crystal & space group & case & method & mean atomic volume [Å³/atom] \\
\hline
Ga2AlN3 & P63mc & -3% biaxial strain in the (10-10) plane & MACE-MPA-0 (machine-learned potential) & 10.9 \\
Hf2NbMoN4 & P3m1 & +1.6% biaxial strain in the (0001) plane & PBE & 11.5 \\